Sc3Sb2Se [Immm], (010) surface by r2SCAN+rVV10 → WF 3.59 eV